DFT results

compound	symmetry	case	theory	remark	result	experiment
delafossite silver indium oxide	-	Pd incorporated on the In sublattice (PdIn), substituted fraction x = 1/7	PBE0	doubtful: the run may have ended in a false, metastable or unconverged electronic or spin state	theoretical largest gap near EF 1.595 eV; theoretical HOMO-LUMO gap 0.000 eV	undoped AgInO2 (α, delafossite, R-3m): band gap 1.92 eV
Ta2NbMoSe8	Imm2, No. 44	Br incorporated on the Se sublattice (BrSe) (site 4 of 4), substituted fraction x = 1/16	r²SCAN+rVV10	doubtful: the cells may differ in a second way, such as a distortion that only some of them made, so their differences needn't come from the stated change	DOS near EF (about ±0.4 eV) 0.472 states/eV per atom	-
Rb2CaZn2S4	C2/m, No. 12	In incorporated on the Zn sublattice (InZn), substituted fraction x = 1/8	DFT-r2SCAN	-	net magnetic moment of the simulation cell (spin only) 1 μB; largest local magnetic moment (spin contribution) 0.207 μB	-
Hg2ZnSeTe2	Cm	(010) surface, 8.8 Å film	Stillinger-Weber (force field)	-	E_surf 0.55 J/m^2	-
Pd5SnGe	P4/mmm, No. 123	Cd incorporated on the Sn sublattice (CdSn), substituted fraction x = 1/4	DFT-r2SCAN	-	energy of substitution 0.58 eV	-
Cd5ZnS2Te4	P3m1, No. 156	neutral interstitial Cd (Cd_i), 48-atom simulation cell, with respect to the elemental phases	DFT-HSE06	doubtful: it includes the strain energy of another functional's geometry	formation energy 2.19 eV	-
GaGe2Bi	-	film, in (110) orientation,, ca. 8 Å thick, outermost bismuth exchanged for tin	DFT (LDA)	-	theoretical E_gap 0.00 eV	-
AuSnAs	P3m1	-	DFT-r2SCAN	-	DOS near EF (about ±0.4 eV) 0.462 states/eV per atom	-
BeCd2SeTe2	I-4m2, No. 119	-	MS0	-	atomic volume 28.5 Å3/atom	-
Pt2S2SeTe	P2/m	neutral Pt-on-Te antisite, 24-atom cell, from the pure elements	PET-OMat-S (machine-learned potential)	doubtful: it includes the strain energy of another functional's geometry	formation energy 1.07 eV	-
La6SbAs5	C2/m, No. 12	-	vdW-DF2	-	DOS near EF (about ±0.4 eV) 0.166 states/eV per atom	-
Sc2Co2Si	C2/c	(010) surface, 10.0 Å film	DFT-r2SCAN	-	E_surf 1.83 J/m^2	-
Au6In2BiSb3	Pm, No. 6	-	DFT-HSE06	doubtful: it includes the strain energy of another functional's geometry	formation enthalpy -0.10 eV atom⁻¹	-
In6GaSb7	C2/m, No. 12	Hg incorporated on the In sublattice (HgIn) (site 1 of 3), substituted fraction x = 1/18	r²SCAN+D4	-	DOS near EF (about ±0.4 eV) 0.540 states/eV per atom	-
Pt4Pd3Sb (100)	I4/mmm, No. 139	7.9 Å thick layer	PET-OMat-S (machine-learned potential)	-	E_surf 1.40 J/m^2	-
cubic titanium disulphide	Fd-3m, No. 227	Ta incorporated on the Ti sublattice (TaTi), substituted fraction x = 1/16	PET-OMat-S (machine-learned potential)	-	energy of substitution 0.49 eV	-
BeCdSe2	Pmc21	(010) surface, 13.9 Å film	r²SCAN+D3(BJ)-ATM	-	valence band maximum below the vacuum level 5.69 eV	-
MgCu3Ga2 (10-10)	P6_3/mmc, No. 194	3.6 Å thick layer	r²SCAN+rVV10	doubtful: it includes the strain energy of another functional's geometry	E_surf 1.52 J/m^2	-
Sr3TiAl2O9	P-3m1	-	optB88-vdW	-	DOS near EF (about ±0.4 eV) 0.573 states/eV per atom	-
Lu4SeS3	Pm-3m	-	r²SCAN+D4+SOC	doubtful: it includes the strain energy of another functional's geometry	formation enthalpy -2.06 eV atom⁻¹	-
Ir4Cu	I4/m	Ag substituting for Ir, 25% Ag	DFT-r2SCAN	-	DOS near EF (about ±0.4 eV) 0.937 states/eV per atom	-
Cu4MnTe2Se2	C2, No. 5	-	PET-OMat-S (machine-learned potential)	-	atomic volume 21.6 Å3/atom	-
Ti2PdZn	I4/mmm, No. 139	-	DFT-PBEsol	-	DOS near EF (about ±0.2 eV) 1.107 states/eV per atom; average Fermi velocity 3.788 10⁵ m/s	-
cobalt distannide	I4/mcm, No. 140	Rh incorporated on the Co sublattice (RhCo), substituted fraction x = 1/8	DFT-HSE06	-	energy of substitution -2.02 eV	-
thallic fluoride (010)	Pnma, No. 62	7.1 Å thick layer	vdW-DF-cx	-	valence band maximum below the vacuum level 9.53 eV	-
Zn2TaNb3N8	R-3m, No. 166	-	MACE-MPA-0 (machine-learned potential)	-	isotropic shear modulus μ (Hill approximation) 84.71 GPa; aggregate Young's modulus Y (VRH) 220.9 GPa; maximum zone-centre vibrational frequency of the computational cell 661.9 cm⁻¹; Poisson's ratio (Voigt–Reuss–Hill average) 0.304; longitudinal sound velocity vl (polycrystalline) 6.606 km s⁻¹; transverse wave speed cT in a polycrystalline solid 3.508 km s⁻¹	-
Ba3Zn2P4	C2/m	(010) surface, 8.6 Å film	DFT-PBEsol	-	valence band maximum below the vacuum level 2.85 eV	-
zinc monoxide (001)	Pnma, No. 62	13.0 Å thick layer	PET-OMAD-S (machine-learned potential)	-	E_surf 0.60 J/m^2	-
Ge8SSe6Te	P1	-	DFT-HSE06	-	theoretical largest gap near EF 0.559 eV; theoretical HOMO-LUMO gap 0.559 eV	-
Sc2CrF8 (110)	C2/m, No. 12	10.2 Å thick layer	N12	doubtful: it includes the strain energy of another functional's geometry	E_surf 0.47 J/m^2	-
Ta4SiSe8 (001)	F-43m, No. 216	15.5 Å thick layer	DFT-r2SCAN	-	average nearest-neighbor distance 2.446 Å; film thickness (nucleus to nucleus) 13.53 Å; shortest nearest-neighbor distance 2.363 Å	-
Mg2La3Au3Sn	Amm2, No. 38	-	HISS	-	DOS near EF (about ±0.2 eV) 0.488 states/eV per atom	-